α-cristobalite SiO2(101) with 4.9 single silanols per nm², etch step (*NH)(*O)2SiF + HF(g) → (*NH)(*O)SiF2 + *OH (HF breaking the Si-O back bond; NH in place of one of the site's O neighbours), 1.63 nm² cell / rev-vdW-DF2//r2SCAN+rVV10 (remark: not checked against measurements) / reactant adsorption energy (negative if bound) -0.63 eV / reaction energy from separated reactants to product 0.44 eV / reaction energy ΔE at the best site identified (product minus isolated reactants) -0.33 eV
cubic zinc-blende Al0.83Sc0.17N with 12.5% of the cations substituted by La, stress-free, one quasi-random Al34Sc8La6N48 cell / DFT-PBEsol (remark: not checked against measurements) / a lattice parameter 4.591 Å